Simulation summary

* trigonal In5AlN5As (P3m1), point defect Si(Al), substitution level 1/4: HSE06 (remark: doubtful: it includes the strain energy of another functional's geometry) ΔE_sub 0.77 eV
* monoclinic Mn4FeNi5 (C2/m): MACE-MPA-0 (machine-learned potential) lowest ω_opt(Γ) (< 0 if imaginary) 76.99 1/cm
* TiO (P-62m), Pb substituting for Ti (3-fold site), 1 in 18: LDA electronic DOS in a window of about ±0.4 eV centered on the Fermi energy 0.236 states/eV per atom
* tetragonal Ag5Cu3 (I4mm), (100) surface plane, t_film = 3.9 Å: EAM (force field) surface energy per unit area 1.04 J m-2